First-principles data

| Crystal | Symmetry | Functional | Mean distance between the europium site and the 6 closest atoms [Å] |
|---|---|---|---|
| monoclinic Eu₆STe₅ | C2/m | PBEsol | 3.142 |